Simulation summary

When Al2GeS in I-42d is calculated with r²SCAN, the lattice contribution to the thermal conductivity along a at room temperature (Boltzmann transport, r2SCAN functional) is 16.37 W/(m·K), the lattice contribution to the thermal conductivity along b at room temperature (Boltzmann transport, r2SCAN meta-GGA) is 16.37 W/(m·K), the κph ∥ c (300 K, BTE, r2SCAN) is 17.39 W/(m·K), the phonon mean free path at 50% cumulative lattice thermal conductivity at room temperature (BTE, r2SCAN) is 149.1 nm, the average LTC at room temperature excluding isotope scattering, from r2SCAN Boltzmann transport calculations is 17.47 W/(m·K) and the Γ_4ph/Γ_total of heat-carrying phonons at room temperature (r2SCAN, BTE) is 7.0 %. We ran r²SCAN on ordered Ga0.125Al0.875N in Cm and found that its lattice contribution to the thermal conductivity along a at room temperature (Boltzmann transport, r2SCAN functional) is 124.89 W/(m·K), its lattice contribution to the thermal conductivity along b at room temperature (Boltzmann transport, r2SCAN meta-GGA) is 147.19 W/(m·K), its κph ∥ c (300 K, BTE, r2SCAN) is 137.54 W/(m·K), its phonon mean free path at 50% cumulative lattice thermal conductivity at room temperature (BTE, r2SCAN) is 656.7 nm, its average LTC at room temperature excluding isotope scattering, from r2SCAN Boltzmann transport calculations is 142.86 W/(m·K) and its Γ_4ph/Γ_total of heat-carrying phonons at room temperature (r2SCAN, BTE) is 1.7 %. We ran r²SCAN on Cu2MgSiS4 in Pmn2_1 and found that its lattice contribution to the thermal conductivity along a at room temperature (Boltzmann transport, r2SCAN functional) is 5.38 W/(m·K), its lattice contribution to the thermal conductivity along b at room temperature (Boltzmann transport, r2SCAN meta-GGA) is 4.15 W/(m·K), its κph ∥ c (300 K, BTE, r2SCAN) is 4.99 W/(m·K), its phonon mean free path at 50% cumulative lattice thermal conductivity at room temperature (BTE, r2SCAN) is 137.0 nm, its average LTC at room temperature excluding isotope scattering, from r2SCAN Boltzmann transport calculations is 4.87 W/(m·K) and its Γ_4ph/Γ_total of heat-carrying phonons at room temperature (r2SCAN, BTE) is 10.9 %. When B1 calcia is calculated with r²SCAN, the lattice contribution to the thermal conductivity along a at room temperature (Boltzmann transport, r2SCAN functional) is 28.28 W/(m·K), the lattice contribution to the thermal conductivity along b at room temperature (Boltzmann transport, r2SCAN meta-GGA) is 28.28 W/(m·K), the κph ∥ c (300 K, BTE, r2SCAN) is 28.28 W/(m·K), the phonon mean free path at 50% cumulative lattice thermal conductivity at room temperature (BTE, r2SCAN) is 33.6 nm, the average LTC at room temperature excluding isotope scattering, from r2SCAN Boltzmann transport calculations is 29.50 W/(m·K) and the Γ_4ph/Γ_total of heat-carrying phonons at room temperature (r2SCAN, BTE) is 10.3 %. Experimentally, CaO (Fm-3m) has a thermal conductivity of 14 W/(m K) (ceramic, pore-free). When chalcopyrite cadmium tin diphosphide in I-42d is calculated with r²SCAN+rVV10, the lattice contribution to the thermal conductivity along a at room temperature (Boltzmann transport, r2SCAN functional) is 16.71 W/(m·K), the lattice contribution to the thermal conductivity along b at room temperature (Boltzmann transport, r2SCAN meta-GGA) is 16.71 W/(m·K), the κph ∥ c (300 K, BTE, r2SCAN) is 16.97 W/(m·K), the phonon mean free path at 50% cumulative lattice thermal conductivity at room temperature (BTE, r2SCAN) is 329.2 nm, the average LTC at room temperature excluding isotope scattering, from r2SCAN Boltzmann transport calculations is 17.56 W/(m·K) and the Γ_4ph/Γ_total of heat-carrying phonons at room temperature (r2SCAN, BTE) is 18.3 %. Experimentally, it has a thermal conductivity of 14 W/(m K) (chalcopyrite, 300 K). We ran r²SCAN on BaTe3 in P-421m and found that its lattice contribution to the thermal conductivity along a at room temperature (Boltzmann transport, r2SCAN functional) is 0.59 W/(m·K), its lattice contribution to the thermal conductivity along b at room temperature (Boltzmann transport, r2SCAN meta-GGA) is 0.59 W/(m·K), its κph ∥ c (300 K, BTE, r2SCAN) is 0.69 W/(m·K), its phonon mean free path at 50% cumulative lattice thermal conductivity at room temperature (BTE, r2SCAN) is 7.2 nm, its average LTC at room temperature excluding isotope scattering, from r2SCAN Boltzmann transport calculations is 0.63 W/(m·K) and its Γ_4ph/Γ_total of heat-carrying phonons at room temperature (r2SCAN, BTE) is 10.0 %. When NaAgGa2O4 in I-4 is calculated with r²SCAN, the lattice contribution to the thermal conductivity along a at room temperature (Boltzmann transport, r2SCAN functional) is 3.49 W/(m·K), the lattice contribution to the thermal conductivity along b at room temperature (Boltzmann transport, r2SCAN meta-GGA) is 3.49 W/(m·K), the κph ∥ c (300 K, BTE, r2SCAN) is 2.96 W/(m·K), the phonon mean free path at 50% cumulative lattice thermal conductivity at room temperature (BTE, r2SCAN) is 26.0 nm, the average LTC at room temperature excluding isotope scattering, from r2SCAN Boltzmann transport calculations is 3.32 W/(m·K) and the Γ_4ph/Γ_total of heat-carrying phonons at room temperature (r2SCAN, BTE) is 17.0 %. We ran r²SCAN on SrYScTe4 in P2/m and found that its lattice contribution to the thermal conductivity along a at room temperature (Boltzmann transport, r2SCAN functional) is 3.14 W/(m·K), its lattice contribution to the thermal conductivity along b at room temperature (Boltzmann transport, r2SCAN meta-GGA) is 3.32 W/(m·K), its κph ∥ c (300 K, BTE, r2SCAN) is 1.96 W/(m·K), its phonon mean free path at 50% cumulative lattice thermal conductivity at room temperature (BTE, r2SCAN) is 21.0 nm, its average LTC at room temperature excluding isotope scattering, from r2SCAN Boltzmann transport calculations is 2.76 W/(m·K) and its Γ_4ph/Γ_total of heat-carrying phonons at room temperature (r2SCAN, BTE) is 6.4 %. When carlfriesite (CaTe3O8) is calculated with r²SCAN, the lattice contribution to the thermal conductivity along a at room temperature (Boltzmann transport, r2SCAN functional) is 3.73 W/(m·K), the lattice contribution to the thermal conductivity along b at room temperature (Boltzmann transport, r2SCAN meta-GGA) is 2.67 W/(m·K), the κph ∥ c (300 K, BTE, r2SCAN) is 5.38 W/(m·K), the phonon mean free path at 50% cumulative lattice thermal conductivity at room temperature (BTE, r2SCAN) is 31.8 nm, the average LTC at room temperature excluding isotope scattering, from r2SCAN Boltzmann transport calculations is 4.10 W/(m·K) and the Γ_4ph/Γ_total of heat-carrying phonons at room temperature (r2SCAN, BTE) is 4.9 %. We ran r²SCAN on wurtz-stannite Ag2CdSiS4 and found that its lattice contribution to the thermal conductivity along a at room temperature (Boltzmann transport, r2SCAN functional) is 0.81 W/(m·K), its lattice contribution to the thermal conductivity along b at room temperature (Boltzmann transport, r2SCAN meta-GGA) is 0.62 W/(m·K), its κph ∥ c (300 K, BTE, r2SCAN) is 0.75 W/(m·K), its phonon mean free path at 50% cumulative lattice thermal conductivity at room temperature (BTE, r2SCAN) is 31.0 nm, its average LTC at room temperature excluding isotope scattering, from r2SCAN Boltzmann transport calculations is 0.73 W/(m·K) and its Γ_4ph/Γ_total of heat-carrying phonons at room temperature (r2SCAN, BTE) is 27.6 %. We ran r²SCAN+rVV10 on LaRhTeO6 in P-31c and found that its lattice contribution to the thermal conductivity along a at room temperature (Boltzmann transport, r2SCAN functional) is 8.28 W/(m·K), its lattice contribution to the thermal conductivity along b at room temperature (Boltzmann transport, r2SCAN meta-GGA) is 8.28 W/(m·K), its κph ∥ c (300 K, BTE, r2SCAN) is 6.07 W/(m·K), its phonon mean free path at 50% cumulative lattice thermal conductivity at room temperature (BTE, r2SCAN) is 24.1 nm, its average LTC at room temperature excluding isotope scattering, from r2SCAN Boltzmann transport calculations is 7.59 W/(m·K) and its Γ_4ph/Γ_total of heat-carrying phonons at room temperature (r2SCAN, BTE) is 4.0 %. We ran r²SCAN on KHgSbS3 in C2/c and found that its lattice contribution to the thermal conductivity along a at room temperature (Boltzmann transport, r2SCAN functional) is 0.64 W/(m·K), its lattice contribution to the thermal conductivity along b at room temperature (Boltzmann transport, r2SCAN meta-GGA) is 0.65 W/(m·K), its κph ∥ c (300 K, BTE, r2SCAN) is 0.32 W/(m·K), its phonon mean free path at 50% cumulative lattice thermal conductivity at room temperature (BTE, r2SCAN) is 11.1 nm, its average LTC at room temperature excluding isotope scattering, from r2SCAN Boltzmann transport calculations is 0.53 W/(m·K) and its Γ_4ph/Γ_total of heat-carrying phonons at room temperature (r2SCAN, BTE) is 19.8 %. We ran r²SCAN on Ca2AsI in R-3m and found that its lattice contribution to the thermal conductivity along a at room temperature (Boltzmann transport, r2SCAN functional) is 2.57 W/(m·K), its lattice contribution to the thermal conductivity along b at room temperature (Boltzmann transport, r2SCAN meta-GGA) is 2.57 W/(m·K), its κph ∥ c (300 K, BTE, r2SCAN) is 1.30 W/(m·K), its phonon mean free path at 50% cumulative lattice thermal conductivity at room temperature (BTE, r2SCAN) is 8.3 nm, its average LTC at room temperature excluding isotope scattering, from r2SCAN Boltzmann transport calculations is 2.16 W/(m·K) and its Γ_4ph/Γ_total of heat-carrying phonons at room temperature (r2SCAN, BTE) is 15.7 %. We ran r²SCAN on SrGaAsO in P6_3mc and found that its lattice contribution to the thermal conductivity along a at room temperature (Boltzmann transport, r2SCAN functional) is 10.67 W/(m·K), its lattice contribution to the thermal conductivity along b at room temperature (Boltzmann transport, r2SCAN meta-GGA) is 10.67 W/(m·K), its κph ∥ c (300 K, BTE, r2SCAN) is 4.92 W/(m·K), its phonon mean free path at 50% cumulative lattice thermal conductivity at room temperature (BTE, r2SCAN) is 30.3 nm, its average LTC at room temperature excluding isotope scattering, from r2SCAN Boltzmann transport calculations is 8.83 W/(m·K) and its Γ_4ph/Γ_total of heat-carrying phonons at room temperature (r2SCAN, BTE) is 8.9 %. When Li4TiS4 in I-42m is calculated with r²SCAN, the lattice contribution to the thermal conductivity along a at room temperature (Boltzmann transport, r2SCAN functional) is 4.12 W/(m·K), the lattice contribution to the thermal conductivity along b at room temperature (Boltzmann transport, r2SCAN meta-GGA) is 4.12 W/(m·K), the κph ∥ c (300 K, BTE, r2SCAN) is 2.59 W/(m·K), the phonon mean free path at 50% cumulative lattice thermal conductivity at room temperature (BTE, r2SCAN) is 34.6 nm, the average LTC at room temperature excluding isotope scattering, from r2SCAN Boltzmann transport calculations is 3.65 W/(m·K) and the Γ_4ph/Γ_total of heat-carrying phonons at room temperature (r2SCAN, BTE) is 18.2 %. We ran r²SCAN+rVV10 on ZnInSbTe in R3m and found that its lattice contribution to the thermal conductivity along a at room temperature (Boltzmann transport, r2SCAN functional) is 7.04 W/(m·K), its lattice contribution to the thermal conductivity along b at room temperature (Boltzmann transport, r2SCAN meta-GGA) is 7.04 W/(m·K), its κph ∥ c (300 K, BTE, r2SCAN) is 7.76 W/(m·K), its phonon mean free path at 50% cumulative lattice thermal conductivity at room temperature (BTE, r2SCAN) is 97.1 nm, its average LTC at room temperature excluding isotope scattering, from r2SCAN Boltzmann transport calculations is 7.37 W/(m·K) and its Γ_4ph/Γ_total of heat-carrying phonons at room temperature (r2SCAN, BTE) is 18.3 %. When Tb2MgTiO6 in P2_1/c is calculated with r²SCAN, the lattice contribution to the thermal conductivity along a at room temperature (Boltzmann transport, r2SCAN functional) is 5.60 W/(m·K), the lattice contribution to the thermal conductivity along b at room temperature (Boltzmann transport, r2SCAN meta-GGA) is 5.01 W/(m·K), the κph ∥ c (300 K, BTE, r2SCAN) is 5.50 W/(m·K), the phonon mean free path at 50% cumulative lattice thermal conductivity at room temperature (BTE, r2SCAN) is 67.1 nm, the average LTC at room temperature excluding isotope scattering, from r2SCAN Boltzmann transport calculations is 5.33 W/(m·K) and the Γ_4ph/Γ_total of heat-carrying phonons at room temperature (r2SCAN, BTE) is 8.5 %. We ran r²SCAN on ZnSc2O4 in Fd-3m and found that its lattice contribution to the thermal conductivity along a at room temperature (Boltzmann transport, r2SCAN functional) is 15.26 W/(m·K), its lattice contribution to the thermal conductivity along b at room temperature (Boltzmann transport, r2SCAN meta-GGA) is 15.26 W/(m·K), its κph ∥ c (300 K, BTE, r2SCAN) is 15.26 W/(m·K), its phonon mean free path at 50% cumulative lattice thermal conductivity at room temperature (BTE, r2SCAN) is 98.6 nm, its average LTC at room temperature excluding isotope scattering, from r2SCAN Boltzmann transport calculations is 15.47 W/(m·K) and its Γ_4ph/Γ_total of heat-carrying phonons at room temperature (r2SCAN, BTE) is 5.1 %. When stannite Cu2FeSnTe4 is calculated with r²SCAN (remark: without scattering by electrons or spins), the lattice contribution to the thermal conductivity along a at room temperature (Boltzmann transport, r2SCAN functional) is 10.11 W/(m·K), the lattice contribution to the thermal conductivity along b at room temperature (Boltzmann transport, r2SCAN meta-GGA) is 10.11 W/(m·K), the κph ∥ c (300 K, BTE, r2SCAN) is 9.28 W/(m·K), the average LTC at room temperature excluding isotope scattering, from r2SCAN Boltzmann transport calculations is 10.03 W/(m·K) and the largest principal value of the r2SCAN BTE lattice thermal conductivity tensor at room temperature is 10.11 W/(m·K). We ran r²SCAN on BaSrGdBiO6 in P-1 (remark: without scattering by spins) and found that its lattice contribution to the thermal conductivity along a at room temperature (Boltzmann transport, r2SCAN functional) is 2.01 W/(m·K), its lattice contribution to the thermal conductivity along b at room temperature (Boltzmann transport, r2SCAN meta-GGA) is 2.01 W/(m·K), its κph ∥ c (300 K, BTE, r2SCAN) is 1.94 W/(m·K), its average LTC at room temperature excluding isotope scattering, from r2SCAN Boltzmann transport calculations is 1.99 W/(m·K) and its largest principal value of the r2SCAN BTE lattice thermal conductivity tensor at room temperature is 2.14 W/(m·K). When InAl(BO3)2 in R-3 is calculated with r²SCAN, the lattice contribution to the thermal conductivity along a at room temperature (Boltzmann transport, r2SCAN functional) is 20.17 W/(m·K), the lattice contribution to the thermal conductivity along b at room temperature (Boltzmann transport, r2SCAN meta-GGA) is 20.17 W/(m·K), the κph ∥ c (300 K, BTE, r2SCAN) is 16.90 W/(m·K), the phonon mean free path at 50% cumulative lattice thermal conductivity at room temperature (BTE, r2SCAN) is 72.8 nm, the average LTC at room temperature excluding isotope scattering, from r2SCAN Boltzmann transport calculations is 19.26 W/(m·K) and the Γ_4ph/Γ_total of heat-carrying phonons at room temperature (r2SCAN, BTE) is 2.8 %. We ran r²SCAN on CaSnO3 in R-3 and found that its lattice contribution to the thermal conductivity along a at room temperature (Boltzmann transport, r2SCAN functional) is 13.84 W/(m·K), its lattice contribution to the thermal conductivity along b at room temperature (Boltzmann transport, r2SCAN meta-GGA) is 13.84 W/(m·K), its κph ∥ c (300 K, BTE, r2SCAN) is 9.53 W/(m·K), its phonon mean free path at 50% cumulative lattice thermal conductivity at room temperature (BTE, r2SCAN) is 74.2 nm, its average LTC at room temperature excluding isotope scattering, from r2SCAN Boltzmann transport calculations is 12.59 W/(m·K) and its proportion of the scattering of heat-conducting phonons due to four-phonon processes at room temperature with the r²SCAN meta-GGA is 3.2 %. When CaSnO3 (Pnma) is measured, the thermal conductivity is 0.0333 W/(cm K), or 3.33 W/(m K) (338.6 K, specimen density 5.08 g/cm3, 0.57% water absorption) and the thermal conductivity is 0.0302 W/(cm K) (ceramic, 317.9 K, sample density 5.08 g/cm3, water absorption 0.57%, longitudinal heat flow). When KAlTe2 in I4/mcm is calculated with r²SCAN+rVV10, the lattice contribution to the thermal conductivity along a at room temperature (Boltzmann transport, r2SCAN functional) is 1.21 W/(m·K), the lattice contribution to the thermal conductivity along b at room temperature (Boltzmann transport, r2SCAN meta-GGA) is 1.21 W/(m·K), the κph ∥ c (300 K, BTE, r2SCAN) is 4.77 W/(m·K), the phonon mean free path at 50% cumulative lattice thermal conductivity at room temperature (BTE, r2SCAN) is 13.7 nm, the average LTC at room temperature excluding isotope scattering, from r2SCAN Boltzmann transport calculations is 2.44 W/(m·K) and the Γ_4ph/Γ_total of heat-carrying phonons at room temperature (r2SCAN, BTE) is 18.9 %. When Mg2VO3 in P-3m1 is calculated with r²SCAN (remark: without scattering by spins), the lattice contribution to the thermal conductivity along a at room temperature (Boltzmann transport, r2SCAN functional) is 32.24 W/(m·K), the lattice contribution to the thermal conductivity along b at room temperature (Boltzmann transport, r2SCAN meta-GGA) is 32.24 W/(m·K), the κph ∥ c (300 K, BTE, r2SCAN) is 22.33 W/(m·K), the average LTC at room temperature excluding isotope scattering, from r2SCAN Boltzmann transport calculations is 31.12 W/(m·K) and the largest principal value of the r2SCAN BTE lattice thermal conductivity tensor at room temperature is 32.24 W/(m·K).